Computed values

crystal  symmetry  system  method  result
Ag3Hg2In3Se8  P-4, tetragonal  -  hybrid DFT (HSE06)  computed least direct gap 0.61 eV; computed band gap with spin-orbit coupling 0.54 eV
Ru2AlGe  Fm-3m  (110) surface  RPBE  adsorption energy of H by RPBE -0.41 eV; adsorption energy of S by RPBE -1.48 eV; adsorption energy of H less that of S by RPBE 1.07 eV
GdB  Cmcm  (010) surface  r2SCAN+rVV10  work function 3.81 eV
Nd2GeP  Cmcm  (010) surface  the study of adsorption in HSE06+D4 (starting from r2SCAN's structures)  adsorption energy of O by HSE06+D4 -1.31 eV; adsorption energy of S by HSE06+D4 -2.18 eV; adsorption energy of O less that of S by HSE06+D4 0.866 eV